Computed values

HCOOH on the TiN(111) surface with a full monolayer of O substituting for the next N layer, molecular adsorption, coverage 1.08 nm⁻² by r2SCAN+rVV10 (remark: an idealized termination; at best metastable, as a reacted form is lower in r2SCAN+rVV10; a bond of the surface opens) → minimum O-Ti distance between adsorbate O and surface Ti 2.00 angstrom, shortest hydrogen bond (O-H···O), adsorbate H to acceptor 1.57 angstrom, largest change in C-O bond length on adsorption -0.065 angstrom, largest change in O-H bond length on adsorption 0.056 angstrom, largest change in C-H bond length on adsorption -0.007 angstrom